First-principles data

* Rb<sub>2</sub>SrCuCl<sub>5</sub> (Cmc2<sub>1</sub>, orthorhombic): r²SCAN+rVV10 shifted to the HSE06 gap lowest photon energy with direct absorption coefficient α<sub>dir</sub> ≥ 1 μm⁻¹ 4.13 eV, theoretical absorption threshold measured from the band-gap energy 0.15 eV, lowest photon energy with direct absorption coefficient α<sub>dir</sub> ≥ 10 μm⁻¹ 5.91 eV, direct optical absorption coefficient α at λ = 589 nm 0.00 per μm, η<sub>max</sub> of an ideal 0.5 μm thick solar cell (direct transitions only) 0.0 %
* RbMgMoF<sub>6</sub> (Imma, orthorhombic): r²SCAN+U shifted to the HSE06 gap lowest photon energy with direct absorption coefficient α<sub>dir</sub> ≥ 1 μm⁻¹ 4.97 eV, theoretical absorption threshold measured from the band-gap energy 1.18 eV, lowest photon energy with direct absorption coefficient α<sub>dir</sub> ≥ 10 μm⁻¹ 7.92 eV, direct optical absorption coefficient α at λ = 589 nm 0.00 per μm, η<sub>max</sub> of an ideal 0.5 μm thick solar cell (direct transitions only) 0.0 %
* La2AtBr5 (Pm): r²SCAN+rVV10 shifted to the HSE06 gap lowest photon energy with direct absorption coefficient α<sub>dir</sub> ≥ 1 μm⁻¹ 4.04 eV, theoretical absorption threshold measured from the band-gap energy 0.15 eV, lowest photon energy with direct absorption coefficient α<sub>dir</sub> ≥ 10 μm⁻¹ 4.17 eV, direct optical absorption coefficient α at λ = 589 nm 0.00 per μm, η<sub>max</sub> of an ideal 0.5 μm thick solar cell (direct transitions only) 0.0 %
* NaAt·2H<sub>2</sub>O (P-1, triclinic): r²SCAN+rVV10 shifted to the HSE06 gap lowest photon energy with direct absorption coefficient α<sub>dir</sub> ≥ 1 μm⁻¹ 4.09 eV, theoretical absorption threshold measured from the band-gap energy 0.10 eV, lowest photon energy with direct absorption coefficient α<sub>dir</sub> ≥ 10 μm⁻¹ 4.82 eV, direct optical absorption coefficient α at λ = 589 nm 0.00 per μm, η<sub>max</sub> of an ideal 0.5 μm thick solar cell (direct transitions only) 0.0 %